Computed values

Crystal, Space group, Case, Method, Remark, Formation energy with Fermi level in mid gap [eV]
karrooite (magnesium dititanate), Cmcm, "Mg-on-Ti antisite defect, in the growth that favours it most", r²SCAN with HSE06 band edges, -, 1.72
orthorhombic antiperovskite Sr₃SiO, -, "substitutional Dy impurity at the Sr site, site 4c at 0.01 0.25 0.06, in the growth that favours it most", r²SCAN+rVV10 with HSE06 band edges, -, 0.43
CuHg₂AlSe₄, I4̄, "Al-on-Cu antisite defect, in the growth that favours it most", r²SCAN+rVV10 with HSE06 band edges, further charges may be stable, 0.12
AsSF, P2₁/m, "F vacancy defect, in the growth that favours it most", r²SCAN+rVV10 with HSE06 band edges, further charges may be stable, 0.85
pyrochlore-type scandium pyrosilicate, -, "Sc interstitial, in the growth that favours it most", r²SCAN with HSE06 band edges, further charges may be stable, 4.41
AuSbO₃, C2/m, "Sb-on-Au antisite defect, in equilibrium with the phases into which the crystal would decompose", r²SCAN with HSE06 band edges, "further charges may be stable; The perfect crystal gains by a distortion that a defect or a carrier set off in another calculation, so it is probably unstable at 0 K, and these numbers are for the undistorted form", 3.92
AgBiCr2O8, I-4, "Bi vacancy, in equilibrium with the phases into which the crystal would decompose", r²SCAN with HSE06 band edges, "further charges may be stable; By its imaginary polar vibration the perfect crystal would distort at 0 K, and these numbers are for the undistorted form", 2.36
K₂Ag₄S₃, C2/m, "Ag-on-K antisite defect, site 4i at 0.31 0 0.16, in the growth that favours it most", r²SCAN with HSE06 band edges, -, 1.06
RbNaS, P4/nmm, "Rb-on-Na antisite defect, in the growth that favours it most", r²SCAN+rVV10 with HSE06 band edges, -, 0.84
SrP3, C2/m, "O on P's site, site 8j at 0.15 0.25 0.99, in the growth that favours it most", r²SCAN with HSE06 band edges, further charges may be stable, 2.31
As₂SeS₂, P2₁/c, "Se-on-As antisite defect, site 4e at 0.05 0.13 0.28, in the growth that favours it most", r²SCAN+rVV10 with HSE06 band edges, -, 0.95
In2AsP, P-4m2, "P vacancy, in the growth that favours it most", r²SCAN+rVV10 with HSE06 band edges, further charges may be stable, 1.74
HfZrO4, Cmmm, "Si on Zr's site, in the growth that favours it most", r²SCAN with HSE06 band edges, further charges may be stable, 2.43
ilmenite-type CuVO₃, R3̄, "substitutional Mg impurity at the Cu site, in the growth that favours it most", r²SCAN with HSE06 band edges, further charges may be stable, 0.10
Cd2TeSe, I-42d, "F on Se's site, in the growth that favours it most", r²SCAN+rVV10 with HSE06 band edges, -, 0.90
SrZr(PO4)2, P-1, "O vacancy, site 2i at 0.31 0.9 0.58, in the growth that favours it most", r²SCAN with HSE06 band edges, further charges may be stable, 1.18
Cd2ZnTe2Se, Cmc21, "Zn vacancy, in the growth that favours it most", r²SCAN+rVV10 with HSE06 band edges, further charges may be stable, 0.96
tetragonal erbium digermanate, -, "substitutional Cl impurity at the O site, site 8b at 0.06 0.66 0.18, in the growth that favours it most", r²SCAN with HSE06 band edges, -, 1.35
Ag2CdSnS4, Pc, "In on Cd's site, in the growth that favours it most", r²SCAN+rVV10 with HSE06 band edges, -, 0.27
Ga₂TeS₄, I4/m, "Te vacancy defect, in the growth that favours it most", r²SCAN+rVV10 with HSE06 band edges, further charges may be stable, 0.45
Ca₃AlP₃, Pnma, "substitutional O impurity at the P site, site 4c at 0.1 0.25 0.88, in the growth that favours it most", r²SCAN with HSE06 band edges, -, 0.52
FeSbS, P2₁/c, "substitutional P impurity at the S site, in the growth that favours it most", r²SCAN with HSE06 band edges, -, 0.20
chalcopyrite magnesium germanium diphosphide, -, "substitutional Al impurity at the Mg site, in the growth that favours it most", r²SCAN with HSE06 band edges, further charges may be stable, 0.44
Ir3Si5, P21/c, "P on Si's site, site 4e at 0.45 0.22 0.31, in the growth that favours it most", r²SCAN with HSE06 band edges, -, 0.92